Computed values

compound; symmetry; method; result
B2Mg3O8Pt; C2/m; DFT (r2SCAN); "electron effective mass along b 3.5 m_0; electron effective mass in a direction tilted 6 degrees from the c axis 28 m_0"
CaIrPdY; F-43m; DFT (r2SCAN); "real relative permittivity (n² − k²) at 633 nm -10; ε_2 at 633 nm 14"
Cu2GaRu; P4/mmm; DFT (r2SCAN); "reflectance at 450 nm 46 %; reflectance at 550 nm 53 %; reflectance at 633 nm 57 %; reflectance at 650 nm 57 %"
Mg3Pd4Sc; P4/mmm; DFT (r2SCAN); "EFG V_zz (Sc) 1.10 ×10²¹ V/m²; (V_xx − V_yy)/V_zz at the Sc site 0.00; absolute value of the nuclear quadrupole coupling constant of scandium 5.84 MHz; frequency of the uppermost Sc NQR line 1.25 MHz; EFG V_zz (Pd) 4.14 ×10²¹ V/m²; (V_xx − V_yy)/V_zz at the Pd site 0.77"
AuBa8Pt4; Cm; DFT (r2SCAN); DOS at the Fermi level (SOC included) 0.48 per eV per atom
Bi7In12Sn2; P-6; r2SCAN+rVV10; volume 28.8 A^3/atom
Al2Se3; I41md; r2SCAN+rVV10; "single-crystal elastic constant C11 75.6 GPa; single-crystal elastic constant C12 13.4 GPa; single-crystal elastic constant C13 12.0 GPa; single-crystal elastic constant C33 47.4 GPa; single-crystal elastic constant C44 21.0 GPa; single-crystal elastic constant C66 7.4 GPa"
CaMg5Bi4; P-3m1; r2SCAN+rVV10; "avg. Bader charge (Ca) 1.42 e; avg. Bader charge (Mg) 1.53 e; avg. Bader charge (Bi) -2.27 e"
PtF4; Cmce; r2SCAN+rVV10 shifted to the HSE06 gap; "RI (long-wavelength limit) 2.19; electronic dielectric constant 4.80; n at 589 nm 2.55; birefringence in the long-wavelength limit 0.363; Δn at 589 nm 0.753; photon energy at which the direct absorption coefficient reaches 1 μm⁻¹ 2.31 eV"
SrMg3Zn2; C2/m; DFT (r2SCAN); "400–700 nm absorption cross section per volume of a sphere in water in the small-particle limit 18 μm²/μm³; 700–1350 nm absorption cross section per volume of a sphere in water in the small-particle limit 3.7 μm²/μm³"
Ca2Pd2Sr; C2/c; DFT (r2SCAN); ρλ product along the least favorable axis 39.7 ×10⁻¹⁶ Ω m²
Co2In3La3; P-62m; DFT (r2SCAN); "largest on-site spin moment (sphere-integrated) 1.65 Bohr magnetons; average spin splitting in the highest 1 eV of occupied states 0.052 eV; splitting between spin-up and spin-down bands averaged over the bottom 1 eV of empty states 0.036 eV; highest degree of spin polarisation of an electric current 6 %; energy of the most stable non-altermagnetic spin configuration with respect to the most stable altermagnetic one 5.0 meV per magnetic atom"
AlCu3; P63/mmc; DFT (r2SCAN); "reflectance dip wavelength 430 nm; R at the reflectance dip 33 %"
Ni2Ti3V; Pmma; DFT (r2SCAN); "avg. Bader charge (Ti) 1.09 e; avg. Bader charge (V) -0.52 e; avg. Bader charge (Ni) -1.38 e"
IrRhTi2; Fm-3m; DFT (r2SCAN); "interband part of Im ε(ω) at a photon energy of 0.5 eV 99; interband part of Im ε(ω) at a photon energy of 0.75 eV 33; interband part of Im ε(ω) at a photon energy of 1 eV 20; interband part of Im ε(ω) at a photon energy of 1.25 eV 16; interband part of Im ε(ω) at a photon energy of 1.5 eV 12; interband part of Im ε(ω) at a photon energy of 2 eV 12"
Mg4N2S; Cmcm; DFT (r2SCAN); formation energy per atom -1.03 eV/atom